Computed values

compound & space group & case & theory & result \\
\hline
CoAg2Cu5 & P3m1, No. 156 & uniaxial [1-100] strain of -2.25% & WC & volume 12.7 Å³ per atom \\
AgIn & P3m1, No. 156 & +1.6% (0001) biaxial strain & DFT (r2SCAN) & energy relative to the unstrained cell 2.128 meV/atom; mean in-plane stress, positive in tension 1.070 GPa \\